Task: estimate the RPBE on r2SCAN geometries result for amorphous Cu50Zr50 with one Cu atom replaced by Au (arithmetic mean over sites) (remark: not checked against measurements; a learned potential made the glass; sites were chosen for an easy hop of the host's atom).
Answer: solute–vacancy binding energy for an adjacent Cu vacancy (positive = attraction) 0.19 eV